{"formula": "HoScS3", "sg": "Pnma", "case": "(100) surface", "xc": "r²SCAN", "surface formation energy [J/m²]": 0.87}
{"formula": "tetragonal Zr₂Ni₂InBi", "sg": "I4̄2d", "case": "temperature: 900, bands: hse06", "xc": "Boltzmann transport with scattering in proportion to the density of states (r2SCAN's bands fitted to HSE06's, with spin-orbit coupling)", "undoped Seebeck coefficient at 900 K (scattering rate proportional to the DOS) [μV K⁻¹]": -275}
{"formula": "ε-FeSi-type nickel monosilicide", "xc": "r²SCAN", "shear modulus of elasticity [GPa]": 45, "Young modulus [GPa]": 125, "measured": "NiSi (Pnma): Young's modulus = 132 GPa (average for polycrystalline thin film)"}
{"formula": "Ti3N2Cl2", "sg": "R-3m", "case": "double counting: following, bands: r2scan, kelvin: 600, wavelength: 633", "xc": "r2SCAN+DMFT at 600 K with no U on the anions", "calculated paramagnetic-state gap in the dynamical mean-field theory calculation of optical properties [eV]": 0.0, "633 nm optical reflectivity within DMFT [%]": 55, "DMFT absorption coefficient at 633 nm [per μm]": 52.9, "DMFT optical spectral weight below 0.5 eV relative to band theory [%]": 92, "solar absorptance αs of the smooth metallic surface (DMFT) [%]": 46, "visible light transmittance of a 10 nm film (DMFT) [%]": 52}
{"formula": "monoclinic NaMgAlAs₂", "sg": "P2/m", "xc": "r²SCAN", "magnetic moment per atom [μB/atom]": 0.00}
{"formula": "rhombohedral Po₂Te₃", "sg": "R3̄m", "case": "(112̄0) slab", "xc": "r2SCAN+rVV10", "surface formation energy [J/m²]": 0.35}
{"formula": "GdSiBO5", "sg": "P31", "xc": "r²SCAN", "remark": "the magnetic order is undecided", "magnetic moment per atom [μB/atom]": 0.88}
{"formula": "aluminum arsenide (AlAs)", "case": "temperature: 300", "xc": "HSE", "κL,c (300 K, BTE, HSE06) [W/mK]": 97.91, "measured": "thermal conductivity = 84 W/(m K) (bulk, approximate value)"}
{"formula": "orthorhombic Ni₃Ge₂", "sg": "Cmcm", "xc": "r²SCAN", "magnetic moment per atom [μB/atom]": 0.00}
{"formula": "rhombohedral ZnBe₂N₂", "sg": "R3̄m", "xc": "HSE", "magnetic moment per atom [μB/atom]": 0.00}
{"formula": "cubic ZrTc₄Ge₃", "sg": "Im3̄m", "xc": "r²SCAN", "ΔHf [eV atom⁻¹]": -0.18}
{"formula": "orthorhombic HgCd₂Te₃", "sg": "Cmc2₁", "xc": "r2SCAN+rVV10", "density ρ [g cm⁻³]": 6.45, "decomposition energy ΔEd (compound minus competing phases) [meV atom⁻¹]": 8, "cohesive energy [eV atom⁻¹]": 2.21}
{"formula": "orthorhombic Rb₂PdTeS", "sg": "Imm2", "xc": "HSE06 with spin-orbit coupling", "HSE06 spin-splitting energy ΔE at the CBM [meV]": 121, "HSE06 band gap including spin-orbit coupling [eV]": 1.44, "spin splitting at the top of the valence band with the HSE06 hybrid functional [meV]": 181, "difference between the minimum direct gap and the fundamental gap (HSE06+SOC) [eV]": 0.81, "valley splitting at the valence band maximum (HSE06) [meV]": 181}
{"formula": "rhombohedral Bi₄SeS₂", "sg": "R3̄m", "xc": "r2SCAN+rVV10", "spectrally averaged (400–700 nm) volume-normalised absorption of a small nanosphere in water [μm² per μm³]": 7.5}
{"formula": "tetragonal Ni₄Be₂GeSi", "sg": "P4/mmm", "xc": "r²SCAN", "ΔHf [eV atom⁻¹]": -0.40}
{"formula": "trigonal GaGeO₃", "sg": "P3̄1m", "xc": "r²SCAN", "magnetic moment per atom [μB/atom]": 0.00}
{"formula": "rhombohedral CoBO₃", "sg": "R3̄c", "case": "temperature: 300, grain: 20", "xc": "r²SCAN", "κph ∥ c (300 K, BTE, r2SCAN) [W/mK]": 64.57}
{"formula": "tetragonal platinum(II) oxide (PtO)", "sg": "P4₂/mmc", "xc": "Meep, on r2SCAN", "extinction ratio of the wire grid at 248 nm [dB]": 15.9, "wire-grid transmission for the passed polarisation at 248 nm [%]": 40}
{"formula": "HfSnTe3", "sg": "Fddd", "case": "(110) surface", "xc": "r²SCAN", "surface formation energy [J/m²]": 0.19}
{"formula": "orthorhombic FeVF₄", "sg": "Cmmm", "case": "temperature: 300", "xc": "Boltzmann equation in r2SCAN+U", "r2SCAN+U BTE mode-averaged phonon linewidth normalized by frequency at room temperature [%]": 2.03, "relative contribution of phonon coherences to the lattice thermal conductivity at room temperature (BTE, r2SCAN+U) [%]": 2.70}
{"formula": "wurtzite zinc sulfide", "case": "temperature: 300", "xc": "GGA-PBEsol", "phonon thermal conductivity κph in the best heat-conducting direction at room temperature (Boltzmann transport, PBEsol functional) [W/mK]": 41.29, "average lattice thermal conductivity of the isotopically pure crystal at room temperature (BTE, PBEsol) [W/mK]": 43.88, "proportion of heat-carrying phonon scattering caused by 4-phonon interactions at room temperature (Peierls-Boltzmann equation, DFT-PBEsol) [%]": 27.2, "phonon mean free path at 50% cumulative lattice thermal conductivity at room temperature (BTE, PBEsol) [nm]": 376.8, "a-axis lattice thermal conductivity at room temperature (BTE, PBEsol) [W/mK]": 37.82, "κL along b at room temperature (BTE, PBEsol) [W/mK]": 37.82, "measured": "ZnS (wurtzite, P63mc): thermal conductivity = 27 W/(m K) (in the basal plane)"}
{"formula": "hexagonal HfTa₂As₂Se", "sg": "P6̄m2", "case": "(0001) slab", "xc": "r²SCAN", "WF [eV]": 5.01}
{"formula": "Mg3Hf5N8", "sg": "R-3m", "xc": "r²SCAN", "reflectance difference between polarizations at 633 nm [points]": 5, "mean interband contribution to Im ε between 800 and 2500 nm": 1.8, "spectrally averaged (700–1350 nm) volume-normalised absorption of a small nanosphere in water [μm² per μm³]": 33.5, "spectrally averaged (400–700 nm) volume-normalised absorption of a small nanosphere in water [μm² per μm³]": 6.7}
{"formula": "tetragonal GdYH₂O₂", "sg": "P4̄m2", "case": "(101) slab", "xc": "r²SCAN", "remark": "may be polar", "surface formation energy [J/m²]": 1.14}
{"formula": "cubic BaInNb₂O₆", "sg": "Fm3̄m", "case": "(211) slab", "xc": "r²SCAN", "surface formation energy [J/m²]": 0.88}
{"formula": "tetragonal ordered Mg₀.₅Zn₀.₅O", "sg": "P4̄m2", "xc": "r²SCAN", "magnetic moment per atom [μB/atom]": 0.00}
{"formula": "monoclinic Nb₅TcNi₂B₆", "sg": "Cm", "case": "spin-orbit: if heavy", "xc": "r²SCAN", "minimum over directions of the phonon-limited resistivity ρ at room temperature (r2SCAN, with SOC correction if any) [micro-ohm cm]": 31.12, "resistivity anisotropy ρ_max/ρ_min (r2SCAN, with any spin-orbit correction)": 1.82, "r2SCAN Ziman electron-phonon resistivity at 77 K, SOC-corrected where applicable [micro-ohm cm]": 3.12, "relative temperature coefficient of the electron-phonon resistivity, d(ln ρ)/dT, at room temperature [% per K]": 0.446, "Drude relaxation time at room temperature (r2SCAN, with any spin-orbit correction) [fs]": 14.2, "Drude plasma energy at the r2SCAN level, with any correction for the spin-orbit interaction [eV]": 2.88}
{"formula": "orthorhombic LiY₂AlB₈", "sg": "Amm2", "case": "(122) slab", "xc": "r²SCAN", "surface formation energy [J/m²]": 2.00}
{"formula": "trigonal AgScSe₂", "sg": "P3m1", "case": "temperature: 900, bands: hse06, carriers: electrons, doping: 19", "xc": "strained cells' levels (r2SCAN, without spin-orbit coupling)", "conduction-band deformation potential [eV]": 1.4}
{"formula": "trigonal Al₃Se₄", "sg": "P3̄m1", "xc": "r2SCAN+rVV10", "V/N [A^3/atom]": 22.1}
{"formula": "hexagonal Ca₄DyO₅", "sg": "P6₃/mmc", "xc": "r²SCAN", "ΔHf [eV atom⁻¹]": -3.19}
{"formula": "monoclinic Gd₂CoOsB₄", "sg": "P2₁/m", "xc": "r²SCAN", "density ρ [g cm⁻³]": 10.27, "decomposition energy ΔEd (compound minus competing phases) [meV atom⁻¹]": 55, "cohesive energy [eV atom⁻¹]": 6.20, "D(EF) [per eV per atom]": 0.29}